α-AlF3(01-12) with one extra AlF3 formula unit, ligand transfer F* + Si(CH3)4 → CH3* + SiF(CH3)3, which hands CH3 to the added Al atom (originally bonded to 5 F), periodic surface cell, 1.92 nm² in area
functional: rev-vdW-DF2//r2SCAN+rVV10
remark: not checked against measurements; the product has a lower form
ΔEr from isolated reactants to desorbed products: 0.42 eV
desorption energy of the volatile product: 1.38 eV

clean Co(0001), reaction butanal → C4H7O* + H* (by C-H scission), 0.84 nm² of surface per supercell
functional: optB88-vdW//r2SCAN+rVV10
remark: not checked against measurements
reaction energy from the separated reactants to the adsorbed products: -1.36 eV